Computed values

Q: What does SevenNet-0 (machine-learned potential) give for CsTiOSe (Pmm2)?
A: The lowest optical phonon at the zone centre (negative if imaginary) is 53.20 cm⁻¹.

Task: estimate the PET-OMat-S (machine-learned potential) result for K$_2$Mg$_2$SbBi (P4mm, no. 99).
Answer: lowest optical phonon at the zone centre (negative if imaginary) 60.88 cm⁻¹